formula  symmetry  system  functional  result
BaPo  Fm-3m  -  r2SCAN+rVV10  magnetic moment per atom 0.00 Bohr magnetons per atom
TmCuGe  P6$_3$mc, hexagonal  (0001)-oriented surface  r2SCAN meta-GGA  adsorption energy of the undissociated CH$_4$ molecule with the r²SCAN meta-GGA -0.08 eV
Y$_3$Si$_5$/Si (La first, doping 2.5 × 10²⁰ cm⁻³)  -  -  DFT (PBEsol)  W$_{sep}$ 2.96 J/m^2; depth of E$_F$ in the slab's own bands 0.00 eV
Hg incorporated in a 10-nanometer Ga$_{18}$In$_{18}$N$_{36}$ film  -  -  HSE06 multiphonon and radiative capture in SRH statistics  log10 of the Shockley–Read–Hall lifetime -5.95 s